Simulation summary

Within r²SCAN molecular dynamics, a knocked-on nitrogen atom in AlN (P6_3mc) (hexagonal wurtzite lattice, struck atom bound to 4 aluminum atoms, cell of 192 atoms at 0 K, a single 29.7 eV recoil in the [-0.79 -0.21 1 -0.34] direction, 40° from heading straight for a bonded atom, initial line of flight missing the aluminum atom 1.5 Å ahead by 1.2 Å) is found to have a kinetic energy of the struck atom (at 294.86 fs) of 0.09 eV.
Within r²SCAN molecular dynamics, a recoiling Si atom in Si3N4 (β-Si3N4 structure, bonded to 4 N, 182-atom cell at 0 K, kicked along [0.23 0.03 -0.26 1], 60° from pointing at a bonded neighbour, on a line that passes 1.2 Å from the N atom 3.4 Å ahead, one trajectory after a recoil of 35.7 eV) is found to have a kinetic energy of the struck atom (at 38.14 fs) of 1.26 eV, a kinetic energy of the struck atom (at 55.08 fs) of 0.29 eV, a kinetic energy of the struck atom (at 83.48 fs) of 0.49 eV, a kinetic energy of the struck atom (at 124.28 fs) of 0.70 eV, a kinetic energy of the struck atom (at 186.68 fs) of 1.38 eV and a kinetic energy of the struck atom (at 275.79 fs) of 0.01 eV.